First-principles data

gas-phase reaction e + BH$_3$(PH$_3$) → PH$_3$⁺ + BH$_3$ + 2e by r2SCAN-D4//ωB97X-D3(BJ) (remark: not checked against measurements) => 0 K thermochemical threshold energy 10.80 eV